formula, symmetry, system, method, formation energy [eV/atom]
MnFeSe2, "I-42d, tetragonal", -, DFT-r2SCAN, -0.61
LaBS3, "P2_1, monoclinic", -, r2SCANh, -1.56
perovskite MnVO3, -, -, DFT-r2SCAN, -2.36
Rb3VO4, "Cmc2_1, orthorhombic", treated as non-magnetic, DFT-PBE, -2.13